First-principles data

r²SCAN+U run on Li4BiMnO6 (space group C2) finished: hole mass (along b) = 4.6 m_e, hole mass (at 16° from the normal to the ab plane) = 4.8 m_e, hole mass (at 16° from a) = 20 m_e